Calculated properties

MoAl4 in I4/m, no. 87; HSE06 hybrid DFT; calculated energy gap 0.00 eV
Pb2CdSn2S5 in R-3m, no. 166, (11-20) facet, d_slab = 4.1 Å; DFT (PBEsol); calculated energy gap 1.59 eV
MgScAu2Si2 in P-6m2, no. 187, (11-20) facet, d_slab = 4.2 Å; HSE06 hybrid DFT; calculated energy gap 0.00 eV
Ba2Se3 in P-1, no. 2, (010) facet, d_slab = 19.6 Å; HISS; calculated energy gap 2.56 eV
Al5GaSe6 in Cm, no. 8; rVV10 (remark: doubtful: it relaxed to a cell whose proportions differ from the given one's by over 8%); calculated energy gap 1.15 eV
MgGa2GeN4 in Amm2, no. 38; HSE06 hybrid DFT; calculated energy gap 1.66 eV
Hf3MnN in Cmcm, (110) surface, 12.4 Å film; HSE06 hybrid DFT; calculated energy gap 0.00 eV
Cs2Tl3Cl5 in C2/m, no. 12, (100) facet, d_slab = 13.3 Å; HSE06 hybrid DFT; calculated energy gap 4.03 eV
Au2Cu3 in R-3m, (0001) surface, 14.3 Å film; HSE06 hybrid DFT; calculated energy gap 0.00 eV
Zr4CoPd in P4/mcc, no. 124, (101) facet, d_slab = 6.2 Å; HSE12; calculated energy gap 0.00 eV
Nb2RuCo3 in P63/mmc, no. 194, (10-10) facet, d_slab = 4.1 Å; r2SCAN meta-GGA; calculated energy gap 0.00 eV
MgYPt2 in Fm-3m, no. 225; HSE06 hybrid DFT; calculated energy gap 0.00 eV
gamma-ZrH in P42/mmc, (101) surface, 8.1 Å film; DFT-LDA; calculated energy gap 0.00 eV
Al2GaPAs2 in Imm2, (010) surface, 17.8 Å film; r2SCAN meta-GGA; calculated energy gap 1.34 eV
Ag3AuCd2O8 in P-1, no. 2; r2SCAN meta-GGA; calculated energy gap 1.03 eV
Hf2ZrCN2 in Immm; HSE06 hybrid DFT; calculated energy gap 0.00 eV
Al2SiTe in I-42d, (110) surface, 18.9 Å film; mBEEF; calculated energy gap 0.96 eV
Mg2ZnS2Se in Cmc21, no. 36, (110) facet, d_slab = 6.0 Å; vdW-DF-cx; calculated energy gap 3.16 eV
KTl2AgH4 in Imm2, no. 44; HSE06 hybrid DFT; calculated energy gap 1.17 eV
Mg4Zr5 in I4/mmm, no. 139, (100) facet, d_slab = 9.4 Å; HSE06 hybrid DFT; calculated energy gap 0.00 eV
SnGeSi4N8 in Pm; r²SCAN+rVV10; calculated energy gap 3.28 eV
Fe3B4 in Immm; HSE06 hybrid DFT; calculated energy gap 0.00 eV
ordered ZrIn0.5Al0.5 in I-4m2, no. 119, (100) facet, d_slab = 10.4 Å; HSE12s; calculated energy gap 0.00 eV
SiSTe in P21/c, sheet, 2 layers; rev-vdW-DF2; calculated energy gap 1.83 eV